| crystal | space group | system | method | remark | result |
|---|---|---|---|---|---|
| YNbNi2Sn2 | R3m, #160 | neutral interstitial Sn, supercell of 24 atoms | r²SCAN | - | largest displacement of a host atom 2.371 Å |
| In5AlP4Sb2 | Pmm2, #25 | neutral Sb antisite on the In site (next to 3 P and 1 Sb), supercell size: 24 atoms, reference: pure elements | HSE06 | doubtful: it includes the strain energy of another functional's geometry | ΔEf 2.23 eV |
| Ta3W4Mo | R3, #146 | - | r²SCAN | - | length of lattice vector a 7.248 Å; unit-cell edge length c 8.887 Å |
| RuIrCo3 | - | (010) film, about 7 Å thick (on the ordered crystal's own axes), with Rh for the outermost Co | PBEsol | - | mean distance to the closest neighbouring atom 2.494 Å; thickness t measured between outermost atomic centres 5.635 Å; distance from a substituent to the closest unsubstituted atom of the slab 2.443 Å |